First-principles data

beryllium telluride (110) [F-43m]/osmium diantimonide (110) [Pnnm] junction by r2SCAN+rVV10 with HSE06 band edges -> valence offset (film less substrate) 0.277 eV, conduction offset (film less substrate) 1.78 eV